{"compound": "CaLa₂Zn₂ intermetallic", "space_group": "Cmcm", "method": "r2SCAN", "field gradient Vzz (Ca) [×10²¹ V/m²]": 1.17, "field gradient's asymmetry (Ca)": 0.26, "quadrupole coupling size (Ca) [MHz]": 1.15, "highest NQR line (Ca) [MHz]": 0.245}
{"compound": "sodium barium neptunium selenide (Na₃Ba₂NpSe₆)", "space_group": "C2/m", "method": "HSE06", "calculated least direct gap [eV]": 1.15}
{"compound": "NpI₃Cl", "space_group": "Cmcm", "system": "Mössbauer signal from 237Np nuclei", "method": "r²SCAN+rVV10", "isomer shift against NpAl2 (Np) [mm/s]": 1}
{"compound": "ordered In₀.₇₅Ga₀.₂₅Bi", "space_group": "P4̄3m", "method": "r²SCAN+rVV10", "interband ε2 (3 eV)": 27, "interband ε2 (5 eV)": 5.6}
{"compound": "C₁₃H₁₆F₃NO", "space_group": "P1̄", "method": "r²SCAN+rVV10 shifted to the HSE06 gap", "refractive index at long wavelengths": 1.62, "electronic permittivity": 2.64, "refractive index at 589 nm": 1.65, "birefringence at long wavelengths": 0.193, "birefringence at 589 nm": 0.220, "Abbe number": 31}
{"compound": "Ca₄AsS₂Br", "space_group": "I4/mmm", "method": "r²SCAN+rVV10", "volume [Å³ per atom]": 24.8}
{"compound": "CaGeSiO₅", "space_group": "C2/c", "method": "r2SCAN", "hole mass (at 16° from a) [m_e]": 1.4, "hole mass (at 16° from the normal to the ab plane) [m_e]": 5.7, "hole mass (along b) [m_e]": 21}
{"compound": "calcium gold fluoride (CaAuF₄)", "space_group": "I4/mcm", "method": "r²SCAN shifted to the HSE06 gap", "refractive index at 589 nm (across c)": 1.67, "refractive index at 589 nm (along c)": 1.82}
{"compound": "MnCoZnGa intermetallic", "space_group": "I4̄2m", "method": "r2SCAN", "density [g/cm³]": 8.05}
{"compound": "Nb4AlC2", "space_group": "Cmcm", "method": "r2SCAN", "energy of formation [eV per atom]": -0.55}
{"compound": "SrYbH₂Cl₂", "space_group": "P4mm", "method": "r2SCAN", "electron density of states mass [m_e]": 0.59, "effective density of conduction states at 300 K [per cm³]": 1.1e+19, "distance to the next conduction band [eV]": 0.85, "distance to the next valence band [eV]": 0.00}
{"compound": "MnAu₃ intermetallic", "space_group": "I4/mmm", "method": "r2SCAN", "absorption of a small sphere in water (400 to 700 nm) [μm²/μm³]": 18, "absorption of a small sphere in water (700 to 1350 nm) [μm²/μm³]": 4.9}